First-principles data

formula; system; theory; photoluminescence linewidth at 300 K for recombination of a conduction-band electron with the defect in charge state +3 [eV]
α-aluminium trifluoride; tantalum interstitial; r2SCAN with HSE06 band edges; 1.07